PBEsol gives O on N's site in beta-Si3N4 [P63/m] (2c (on the threefold axis) N site, charge -1) (remark: its small supercell probably lowers the symmetry) a distance from O to Si (the 2 nearest Si among the neighbors of O and of its starting site) of 1.65 Å, a stretching force constant between O and Si (the 2 nearest Si among the neighbors of O and of its starting site) of 21.6 eV/Å², a distance from O to Si (the 3rd nearest Si among the neighbors of O and of its starting site) of 3.45 Å and a stretching force constant between O and Si (the 3rd nearest Si among the neighbors of O and of its starting site) of -0.4 eV/Å².
HSE06 gives an oxygen atom occupying a germanium lattice site (OGe) in zincblende Ge₀.₅Si₀.₅ [F4̄3m] (ordered approximant, uncharged defect, oxygen relaxed out of the substitutional site, much like a close vacancy–interstitial pair) (remark: from a small supercell, whose images affect the defect strongly) a distance from O to Si (the 2 nearest Si among the neighbors of O and of its starting site) of 1.69 Å, a stretching force constant between O and Si (the 2 nearest Si among the neighbors of O and of its starting site) of 15.8 eV/Å², a distance from O to Si (the 3rd to 4th nearest Si among the neighbors of O and of its starting site) of 3.07 Å and a stretching force constant between O and Si (the 3rd to 4th nearest Si among the neighbors of O and of its starting site) of 0.2 eV/Å².
PBEsol gives substitutional oxygen (OSi) in elemental silicon (Si) (charge q = 0, off-site relaxation of O, quasi-interstitial beside the vacant site) (remark: from a small supercell, whose images affect the defect strongly) a distance from O to Si (the 2 nearest Si among the neighbors of O and of its starting site) of 1.70 Å, a stretching force constant between O and Si (the 2 nearest Si among the neighbors of O and of its starting site) of 14.4 eV/Å², a distance from O to Si (the 3rd to 4th nearest Si among the neighbors of O and of its starting site) of 2.95 Å and a stretching force constant between O and Si (the 3rd to 4th nearest Si among the neighbors of O and of its starting site) of 0.1 eV/Å².